Computed values

* InAl3P4 in P-43m, Ru on Al's site, an ordered alloy: DFT (r2SCAN) net atomic charge of Ru from Bader analysis, defect charge state +1 0.25 e, net atomic charge of Ru from Bader analysis, defect charge state 0 0.24 e